Computed values

When Zn at the Si position in ordered BeGe0.5Si0.5N2 (#82) is calculated with r2SCAN, against HSE06's band edges, the defect's donor level, below the conduction-band bottom is 4.67 eV and the defect's deepest level, from the nearer band edge is 2.11 eV.